{"compound": "Rh2InP", "space_group": "Pmmn", "system": "neutral Rh-on-In antisite, 32-atom cell", "method": "r2SCAN+SOC", "density of states within about 0.4 eV of the Fermi level [states/eV per atom]": 0.406}